MgO (magnesium monoxide), Rh_Mg, q = +1 by DFT-HSE06 → direction-independent on-site spring constant k of rhodium 33.5 eV/Å²
bixbyite diindium trioxide, Rh_In, neutral defect on the S6 indium site by DFT-r2SCAN → minimum principal value of the onsite force-constant tensor Φii of the rhodium atom 24.1 eV/Å², on-site force constant of Rh along the intermediate principal axis 29.6 eV/Å², maximum principal value of the onsite force-constant tensor Φii of the rhodium atom 29.6 eV/Å²
diamond (carbon), Rh_C, q = +1 by DFT-r2SCAN → direction-independent on-site spring constant k of rhodium 45.2 eV/Å²